Computed values

Crystal, Symmetry, Case, Method, Remark, Formation energy relative to that of off-center B on Ta's site [eV], "Formation energy relative to that of B's most stable site (extreme Ta-rich limit, where a native defect costs no energy) [eV]", "Formation energy relative to that of B's most stable site (extreme Si-rich limit, where a native defect costs no energy) [eV]", Formation energy relative to that of B's most stable site (chemical potentials midway between their two extremes) [eV]
hexagonal tantalum disilicide, P6222, "Va(Ta)–B(i), in a hole beside the vacant site", RPBE, not checked against measurements, -0.75, 4.47, 0.00, 1.66